{"formula": "UMn6Ge6", "sg": "Immm", "xc": "r2SCAN", "smallest cell that fits Si(111) within 2% [Å²]": 218, "strain at the best simple match to Si(111) [%]": 17.9}
{"formula": "ZrFe4Si2", "sg": "Pnnm", "xc": "r2SCAN", "smallest cell that fits Si(111) within 2% [Å²]": 205, "strain at the best simple match to Si(111) [%]": 3.7}
{"formula": "Fe3In", "sg": "Pmmn", "xc": "r2SCAN", "smallest cell that fits Si(111) within 2% [Å²]": 116, "strain at the best simple match to Si(111) [%]": 8.8}
{"formula": "beta-FeSi2", "xc": "r2SCAN", "smallest cell that fits Si(111) within 2% [Å²]": 154, "strain at the best simple match to Si(111) [%]": 6.9}